Crystal	Space group	System	Theory	Remark	Result
ZrSnO$_{4}$	C2/c	-	AK13	-	mean high-frequency relative permittivity 4.614; isotropically averaged refractive index n(λ → ∞) 2.148
Sn2S3Se	P-3m1	-	rVV10	-	formation enthalpy -0.4 eV/atom
Cu$_{3}$Ni	Fm$\bar{3}$m	-	PET-OMat-S (machine-learned potential)	-	formation enthalpy 0.0 eV/atom
sodium tantalate	R3c	-	GGA-PBEsol	-	maximum phonon frequency at Γ (simulation cell) 938.3 cm^-1
HfTa$_{2}$NbC$_{4}$	P4/mmm	-	GGA-PBEsol	without LO-TO splitting	highest phonon wavenumber at q = 0 (without LO–TO splitting) 640 cm^-1
InCdBiBr$_{4}$Cl$_{2}$	C2	-	EV93	-	mean high-frequency relative permittivity 3.842; isotropically averaged refractive index n(λ → ∞) 1.960
potassium hexafluoroniobate	Fm$\bar{3}$m	-	GW (G0W0@HSE06)	-	calculated band-gap energy 11.3 eV
ordered Mg$_{0.8}$Zn$_{0.2}$S	I$\bar{4}$m2	-	SCAN+rVV10	-	formation enthalpy -1.5 eV/atom
scandium arsenate	Pbcn	-	GGA-PBEsol	-	low-frequency dielectric constant 20
Ag$_{2}$AuTlTiSe$_{4}$	P$\bar{4}$2m	-	HSE12	-	θ$_{D}$ from elastic constants 101.0 K
NiCoO2	R-3m	-	GGA-PBEsol	-	formation enthalpy -0.9 eV/atom
Sc$_{2}$PbSnO$_{6}$	R3	+1% (0001) biaxial strain	SG4	-	strain energy per atom 2.064 meV/atom; mean in-plane stress (negative in compression) 2.882 GPa
LiCu$_{3}$	Pm$\bar{3}$m	-	GGA-PBEsol	-	density of electronic states g(E) within roughly 0.4 eV on either side of the Fermi level 0.299 states/eV per atom
Rb$_{4}$I$_{3}$BrF$_{4}$	Amm2	-	GGA-PBEsol	-	average electron effective mass 0.78 m0
Sn$_{4}$Ge$_{3}$Pb$_{3}$	R3m	-	MS2	doubtful: it includes the strain energy of another functional's geometry	formation enthalpy 0.2 eV/atom
B2 TiCo	-	+4.5% [001]/[110] shear strain	r²SCAN	-	avg. NN distance r$_{NN}$ 2.532 Å; shortest Co nearest-neighbour distance 2.532 Å; longest Co bond length in the first coordination shell 2.642 Å
ordered Hg$_{0.25}$Zn$_{0.75}$S$_{0.5}$Te$_{0.5}$	R3m	-	PET-OMat-S (machine-learned potential)	without LO-TO splitting	highest phonon wavenumber at q = 0 (without LO–TO splitting) 307 cm^-1
Ce3AlN	Pm-3m	-	PBEsol+SOC	-	density of electronic states g(E) within roughly 0.2 eV on either side of the Fermi level 2.172 states/eV per atom; largest local spin magnetic moment μ$_{spin}$ 0.459 Bohr magnetons; largest single-atom μ$_{orb}$ (magnitude) 0.245 Bohr magnetons
ordered Mo$_{0.5}$W$_{1.5}$Ta	Cmm2	-	r²SCAN	-	mean atomic volume 16 Å3/atom
CrAg$_{5}$	Cmmm	-	r2SCAN+rVV10	-	density of electronic states g(E) within roughly 0.4 eV on either side of the Fermi level 0.275 states/eV per atom; largest local spin magnetic moment μ$_{spin}$ 4.087 Bohr magnetons
ordered In$_{0.25}$Al$_{0.25}$Ga$_{0.5}$Te$_{0.25}$Se$_{0.75}$	Cm	under biaxial strain of +1.6% in the (100) plane, other dimensions fixed	r2SCAN+D3(BJ)	without LO-TO splitting	highest phonon wavenumber at q = 0 (without LO–TO splitting) 371 cm^-1
Pt$_{6}$Cd$_{3}$Ag	Pm	-	GGA-PBEsol	-	longitudinal wave speed c$_{L}$ in a polycrystal 4.041 km/s; polycrystalline shear wave velocity 1.847 km/s; θ$_{D}$ from elastic constants 245.8 K
Ga$_{2}$Al$_{2}$BP$_{5}$	R3m	+0.5% (10$\bar{1}$0) biaxial strain	r²SCAN	-	c-axis length 46.48 Å; ρ 3.166 g/cc; avg. NN distance r$_{NN}$ 2.247 Å; shortest P nearest-neighbour distance 1.979 Å; longest P bond length in the first coordination shell 2.367 Å; out-of-plane strain ε$_{⊥}$ for the (10$\bar{1}$0) orientation -0.311 %
Fe$_{2}$Ni	Cmmm	-	PBEsol+SOC	-	net spin moment 1.8 μ_B/atom